DFT results

Q: What does r2SCAN+D3(BJ) give for a freestanding sheet of vanadium disulfide (VS₂) (P3̄m1, trigonal) (1 layer)?
A: The cleavage energy E_cl is 0.5 J/m².

Q: What does PBE+D3(BJ) give for a freestanding sheet of CuO₂Sn (P4mm, tetragonal) (1 layer) (remark: doubtful)?
A: The cleavage energy E_cl is 0.4 J/m².

Q: What does PBE+D3(BJ) give for a freestanding sheet of BiS₃Sb (Cm, monoclinic) (1 layer)?
A: The cleavage energy E_cl is 0.3 J/m².

Task: estimate the PBE+D3(BJ) result for a freestanding sheet of PTe₂TiZr (R3m, rhombohedral) (1 layer).
Answer: cleavage energy E_cl 0.6 J/m²

Q: What does PBE+D3(BJ) give for a freestanding sheet of LaScTe₃ (P3m1, trigonal) (3 layers)?
A: The cleavage energy E_cl is 0.4 J/m².

Task: estimate the PET-MAD-S 1.6+D3(BJ) (machine-learned potential) result for a freestanding sheet of scandium chloride (ScCl₃) (R3̄, rhombohedral) (3 layers).
Answer: cleavage energy E_cl 0.2 J/m²

Q: What does PBE+D3(BJ) give for a freestanding sheet of MoReS₄ (Pm, monoclinic) (3 layers)?
A: The cleavage energy E_cl is 0.6 J/m².

Task: estimate the PET-OMat-S+D3(BJ) (machine-learned potential) result for a freestanding sheet of AgBiP₂Se₆ (R3̄, rhombohedral) (1 layer).
Answer: cleavage energy E_cl 0.3 J/m²

Task: estimate the LDA result for a freestanding sheet of boron nitride (BN) (Fmm2, orthorhombic) (2 layers).
Answer: cleavage energy E_cl 0.1 J/m²

Task: estimate the PBE+D3(BJ) result for a sheet of InSe (R3m) (2 layers).
Answer: cleavage energy E_cl 0.3 J/m²

Q: What does rev-vdW-DF2 give for a freestanding sheet of vanadium(III) oxychloride (VOCl) (Pmmn, orthorhombic) (1 layer)?
A: The cleavage energy E_cl is 0.2 J/m².

Q: What does PET-OMat-S+D3(BJ) (machine-learned potential) give for a sheet of HfZrSe4 (C2/m) (1 layer)?
A: The cleavage energy E_cl is 0.4 J/m².

Task: estimate the PET-OMat-S+D3(BJ) (machine-learned potential) result for a freestanding sheet of ordered Sn₀.₅Ge₀.₅S₂ (P2/m, monoclinic) (1 layer).
Answer: cleavage energy E_cl 0.3 J/m²

Task: estimate the PET-OMat-S+D3(BJ) (machine-learned potential) result for a freestanding sheet of SSeW (P3m1, trigonal) (4 layers).
Answer: cleavage energy E_cl 0.6 J/m²

Q: What does PBE+D3(BJ) give for a freestanding sheet of Bi₃Se₄ (R3̄m, rhombohedral) (2 layers)?
A: The cleavage energy E_cl is 0.4 J/m².

Task: estimate the rev-vdW-DF2 result for a freestanding sheet of epsilon-gallium telluride (P6̄m2, hexagonal) (2 layers).
Answer: cleavage energy E_cl 0.2 J/m²

Q: What does PBE+D3(BJ) give for a sheet of BiSbTe3 (Cm) (1 layer)?
A: The cleavage energy E_cl is 0.4 J/m².

Task: estimate the PBE+D3(BJ) result for a sheet of ZrPtS2Se2 (Pm) (2 layers).
Answer: cleavage energy E_cl 0.5 J/m²

Task: estimate the PBE+D3(BJ) result for a freestanding sheet of CdCl₆Ti (C2, monoclinic) (1 layer).
Answer: cleavage energy E_cl 0.2 J/m²

Q: What does r2SCAN+D3(BJ) give for a freestanding sheet of Mo₃Se₅Te (Cm, monoclinic) (1 layer)?
A: The cleavage energy E_cl is 0.4 J/m².

Task: estimate the PBE+D3(BJ) result for a freestanding sheet of Janus SSeSn (3 layers).
Answer: cleavage energy E_cl 0.4 J/m²

Q: What does optB86b-vdW give for a sheet of 4H-SnS2 (P63mc) (1 layer)?
A: The cleavage energy E_cl is 0.3 J/m².

Task: estimate the PBE+D3(BJ) result for a freestanding sheet of MoSeTe (P3̄m1, trigonal) (3 layers).
Answer: cleavage energy E_cl 0.6 J/m²

Task: estimate the LDA result for a freestanding sheet of S₂Se₄Sn₃ (Cm, monoclinic) (1 layer).
Answer: cleavage energy E_cl 0.2 J/m²

Q: What does rev-vdW-DF2 give for a freestanding sheet of orthorhombic germanium monosulfide (Pnma, orthorhombic) (1 layer)?
A: The cleavage energy E_cl is 0.5 J/m².

Q: What does PBE+D3(BJ) give for a freestanding sheet of PtSTe₃Ti (Pm, monoclinic) (1 layer)?
A: The cleavage energy E_cl is 0.6 J/m².

Task: estimate the r2SCAN+D3(BJ) result for a freestanding sheet of Hf₃S₅Se (Cm, monoclinic) (2 layers).
Answer: cleavage energy E_cl 0.3 J/m²

Task: estimate the optB88-vdW result for a freestanding sheet of tin monoxide (SnO) (Pmn2₁, orthorhombic) (3 layers).
Answer: cleavage energy E_cl 0.4 J/m²

Task: estimate the PBE+D3(BJ) result for a freestanding sheet of alpha-mercuric iodide (1 layer).
Answer: cleavage energy E_cl 0.2 J/m²

Q: What does LDA give for a sheet of InP (P4/nmm) (4 layers) (remark: doubtful: it includes the strain energy of another functional's geometry)?
A: The cleavage energy E_cl is 0.7 J/m².

Q: What does PBE+D3(BJ) give for a freestanding sheet of GaSeTeTl (R3m, rhombohedral) (2 layers)?
A: The cleavage energy E_cl is 0.4 J/m².

Task: estimate the rev-vdW-DF2 result for a freestanding sheet of O₂PbSn (P4mm, tetragonal) (3 layers).
Answer: cleavage energy E_cl 0.7 J/m²